Simulation summary

| Compound | System | Method | Remark | Result |
|---|---|---|---|---|
| surface reaction Ru(cyclo[CH2CHCHCHCHCH])_ads → Ru_ads + cyclo[CH2CHCHCHCHCH]_ads on Ru(10-11) | - | harmonic transition-state theory on RPBE//rev-vdW-DF2 | an adsorbate's ring lies on the surface, and has nearly left its metal; the barrier may be too low, as DFT didn't follow the whole path | log10 of the forward rate constant in s⁻¹ at 200 °C 4.9; log10 of the forward rate constant in s⁻¹ at 300 °C 6.4; log10 of the forward rate constant in s⁻¹ at 400 °C 7.3 |
| Sb on Si's site near the interface of nitrided SiO2 on the polar faces of 4H-SiC | 3.1 Å into the 4H-SiC from interface 1, the Si face, (0001), of 4H-SiC against nitrided SiO2 | DFT (r2SCAN) | one site in one model; shallow levels aren't counted | equilibrium defect charge at EF − EV = 0, referenced to the 4H-SiC valence band 1 e; q at EF = E_CBM (4H-SiC) 0.00 e |